First-principles data

orthorhombic ZrSnSe₄ (Pmn2₁), 2D sheet, 3 layers / rVV10 / mean density of states in a window of roughly ±0.2 eV centred on E_F 0.324 states/eV per atom
orthorhombic GeSi₈C (Imm2), neutral missing silicon atom (site 2 of 8), 50-atom cell / DFT-r2SCAN / average outward relaxation of the first-neighbor shell around the defect -0.342 Å / displacement d_max of the most displaced host atom 0.477 Å
tetragonal Mg₂Sn₅ (P4/mbm) / PET-MAD-S 1.6 (machine-learned potential) (remark: without LO-TO splitting) / top zone-centre optical mode 216 cm-1
(112̄0) rhombohedral Cd₅S₃Te₂ surface (R3m), 4.3 Å film / PET-MAD-S 1.6 (machine-learned potential) / specific surface energy 0.26 J/m2
orthorhombic Sc₂Ti₃Mn₃P₄ (Pmm2) / r2SCAN+rVV10 (remark: doubtful) / magnetic moment per atom 0.55 μB/atom
cubic BaSr₃Pd (Pm3̄m), neutral missing palladium atom, 35-atom cell, from the pure elements / MACE-MPA-0 (machine-learned potential) / energy of formation 1.27 eV
(001) orthorhombic TiV₃ surface (Cmcm), 10.5 Å film / DFT-PBEsol / vacuum work function 4.60 eV
orthorhombic Mg₄Hf₄SbAs₃ (Amm2) / r2SCAN+rVV10 (remark: doubtful: it includes the strain energy of another functional's geometry) / ΔE_f -0.58 eV per atom
(101) tetragonal MgIn₂Po₄ surface (I4̄2m), 5.7 Å film / DFT-r2SCAN / ionization energy 5.41 eV
tetragonal Mo₅RuAl₂ (P4̄m2), neutral interstitial carbon atom, 32-atom cell / DFT-r2SCAN (remark: doubtful: a label or description may not fit the structure that was computed) / displacement d_max of the most displaced host atom 0.415 Å
Ba2Ga3Al4Ge (P-4m2), neutral Ga-on-Al antisite (site 3 of 3), 40-atom cell, from the pure elements / optB88-vdW (remark: doubtful: it includes the strain energy of another functional's geometry) / energy of formation -0.02 eV
KZrSe2F (P21/m) / HLE16 / calculated E_gap 1.46 eV